Calculated properties

Crystal	Symmetry	Functional	Result	experiment
Yb2Ni7	R-3m	r2SCAN meta-GGA	mass per unit volume 10.26 g/cc; energy above the convex hull of competing phases -2 meV/atom; crystal binding energy relative to isolated atoms 4.32 eV per atom; N(E_F) 1.62 per eV per atom	-
Rb2KMnO4	Imm2	r²SCAN+U	mass per unit volume 3.38 g/cc	-
magnesium dioxide	Pa-3	r²SCAN+rVV10	mass per unit volume 3.34 g/cc; energy above the convex hull of competing phases 109 meV/atom; crystal binding energy relative to isolated atoms 4.44 eV per atom	density = 3.3 g/cm³, cohesive energy = 303.6 kcal/mol (single crystal, atomization enthalpy at 298.15 K)
LuTaIr2	Fm-3m	r2SCAN meta-GGA	mass per unit volume 17.79 g/cc; energy above the convex hull of competing phases 292 meV/atom; crystal binding energy relative to isolated atoms 7.23 eV per atom; N(E_F) 0.92 per eV per atom	-
Rb7Ba2Ni	C2/m	r2SCAN meta-GGA	mass per unit volume 1.99 g/cc; energy above the convex hull of competing phases 40 meV/atom; crystal binding energy relative to isolated atoms 1.36 eV per atom; N(E_F) 0.75 per eV per atom	-
ZrRe3B4	P63/m	DFT (PBE)	mass per unit volume 13.16 g/cc; energy above the convex hull of competing phases 147 meV/atom; crystal binding energy relative to isolated atoms 7.25 eV per atom; N(E_F) 0.38 per eV per atom	-
VClF3	Aea2	r²SCAN+rVV10	mass per unit volume 2.99 g/cc; energy above the convex hull of competing phases 13 meV/atom; crystal binding energy relative to isolated atoms 4.48 eV per atom	-
Ni11Fe4S16	I-42m	r2SCAN meta-GGA	mass per unit volume 4.29 g/cc; energy above the convex hull of competing phases 72 meV/atom; crystal binding energy relative to isolated atoms 4.21 eV per atom; N(E_F) 0.51 per eV per atom	-
Cd3(AsO4)2	C2/m	r2SCAN meta-GGA	mass per unit volume 5.57 g/cc; crystal binding energy relative to isolated atoms 3.81 eV per atom	-
Sr2CuSbO6	P-1	r2SCAN meta-GGA	mass per unit volume 6.21 g/cc; energy above the convex hull of competing phases 56 meV/atom; crystal binding energy relative to isolated atoms 4.76 eV per atom	-
Rb2FeO3	Cmcm	r²SCAN+U	mass per unit volume 3.82 g/cc	-
SrBi2F8	C2/m	r2SCAN meta-GGA	mass per unit volume 6.93 g/cc; energy above the convex hull of competing phases 29 meV/atom; crystal binding energy relative to isolated atoms 4.25 eV per atom	-